First-principles data

* CaTiN2 [Pmmn, no. 59]: r²SCAN density 3.60 g/cm³, energy above competing phases -93 meV/atom, cohesive energy 5.73 eV/atom
* CoAlSb [F-43m, no. 216]: PBEsol density 7.00 g/cm³, states at Fermi level 0.46 per eV per atom